Simulation summary

r²SCAN+U gives CaMg14O16Ti in Pmmm a volume of 9.8 Å³/atom.